First-principles data

We ran HSE06 + spin-orbit coupling on holes in Ba2ZnN2 [I4/mmm] and found that its peak τ-scaled power factor σS²/τ at 300 K under the constraint abs(S) ≥ 100 μV K⁻¹ is 22 ×10¹⁰ W/(m K² s).

When electrons in Ag2ZnSiTe4 [I-4] is calculated with HSE06 + spin-orbit coupling, the peak relaxation-time-normalized power factor at 300 K is 5.5 ×10¹⁰ W/(m K² s), the peak relaxation-time-normalized power factor at 600 K is 16 ×10¹⁰ W/(m K² s) and the peak relaxation-time-normalized power factor at 900 K is 29 ×10¹⁰ W/(m K² s).

We ran r²SCAN + spin-orbit coupling on electrons in ordered Ba0.75Ca0.25Se [Cmmm] and found that its peak relaxation-time-normalized power factor at 300 K is 9.5 ×10¹⁰ W/(m K² s), its peak relaxation-time-normalized power factor at 600 K is 28 ×10¹⁰ W/(m K² s) and its peak relaxation-time-normalized power factor at 900 K is 52 ×10¹⁰ W/(m K² s).

We ran r²SCAN + spin-orbit coupling on electrons in Cs3PdH5 [P4/mbm] and found that its peak relaxation-time-normalized power factor at 300 K is 9.8 ×10¹⁰ W/(m K² s), its peak relaxation-time-normalized power factor at 600 K is 26 ×10¹⁰ W/(m K² s) and its peak relaxation-time-normalized power factor at 900 K is 35 ×10¹⁰ W/(m K² s).